Computed values

DFT-PBEsol run on C₂NZr₄ [Cmmm, orthorhombic] finished: near-Fermi-level density of states (DOS, window half-width ≈ 0.4 eV) = 0.333 states/eV per atom, mixing energy relative to Zr₄N₃ and Zr₄C₃ in the Cmmm structure = -12.00 meV atom⁻¹